Within a collision-limit estimate on CCSD(T)//PBE0-D3(BJ), the gas-phase reaction TaCl4(OH) → TaCl4 + OH (remark: not checked against measurements) is found to have an upper-limit estimate of log10(k_∞ / s⁻¹) at T = 200 °C of -28.7, an upper-limit estimate of log10(k_∞ / s⁻¹) at T = 300 °C of -20.6 and an upper-limit estimate of log10(k_∞ / s⁻¹) at T = 400 °C of -14.9.
the gas-phase reaction Zn(tBu)2 → Zn(tBu) + tBu was studied in a collision-limit estimate on ωB97M-V//PBE0-D3(BJ) (remark: not checked against measurements), where its upper-limit estimate of log10(k_∞ / s⁻¹) at T = 200 °C equals -5.3, its upper-limit estimate of log10(k_∞ / s⁻¹) at T = 300 °C equals -0.9 and its upper-limit estimate of log10(k_∞ / s⁻¹) at T = 400 °C equals 2.3.